Within r2SCAN+rVV10, one H2O molecule on free-standing monolayer h-BN with a divacancy (remark: r2SCAN+rVV10 missed its lab check on the few such cases measured; bonds of the sheet break open; one such state, which may not be the lowest) is found to have an energy relative to the free gas (dissociated and chemisorbed) of -9.60 eV.
one HF molecule on free-standing single-layer graphene with one O-substituted nanopore (six C atoms of one ring removed, 6 edge C → O) was studied in rev-vdW-DF2 on r2SCAN+rVV10 geometries (remark: r2SCAN+rVV10 missed its lab check on the few such cases measured; partly strain, at r2SCAN+rVV10's lattice constant; only a gas that has settled in a well meets a barrier), where its E_TS − E_sheet − E_gas for permeation equals -0.084 eV.
one Xe atom on free-standing graphene with a six-atom hole (one ring) whose 6 rim atoms each carry one H was studied in RPBE-D3(0) on r2SCAN+rVV10 geometries (remark: r2SCAN+rVV10 missed its lab check on the few such cases measured; partly strain, at r2SCAN+rVV10's lattice constant), where its E_TS − E_sheet − E_gas for permeation equals 3.82 eV and its permeation barrier height E(TS) − E(physisorbed) equals 4.00 eV.
one Ne atom on free-standing graphene with a six-atom hole (one ring) whose 6 rim atoms are replaced by N was studied in rev-vdW-DF2 on r2SCAN+rVV10 geometries (remark: r2SCAN+rVV10 missed its lab check on the few such cases measured; partly strain, at r2SCAN+rVV10's lattice constant), where its E_TS − E_sheet − E_gas for permeation equals 0.135 eV and its permeation barrier height E(TS) − E(physisorbed) equals 0.184 eV.